Simulation summary

At the DFT (LDA) level, orthorhombic Ge$_{2}$STe (Pmc2$_{1}$) (remark: doubtful) shows a CBM effective mass of 0.56 m₀.
According to GAM, trigonal InAl$_{3}$As$_{3}$Sb (P3m1) has a CBM effective mass of 0.08 m₀.
At the MS0 level, monoclinic CuAlSeTe (Cc) shows a CBM effective mass of 0.14 m₀.
At the rVV10 level, a two-dimensional structure of rhombohedral GeSe (R$\bar{3}$m) (1-layer slab) shows a CBM effective mass of 0.33 m₀.